Calculated properties

Q: What does RPBE//rev-vdW-DF2 give for O* on Ru(0001) at an acac* precoverage of 2.5 nm⁻² (1.59 nm² cell, acac: acetylacetonate) (remark: the same calculation in rev-vdW-DF2 missed its lab check on clean surfaces; the clean surface's cell may differ in width)?
A: The shift in adsorption energy vs. the clean surface (positive if weaker) is -0.13 eV.

Q: What does rev-vdW-DF2 give for HCOO adsorbed on Mo(110) precovered with 2.3 (Cp) per nm² (1.75 nm² cell) (remark: this method missed its lab check on clean surfaces; the clean surface's cell may differ in width)?
A: The shift in adsorption energy vs. the clean surface (positive if weaker) is -0.10 eV.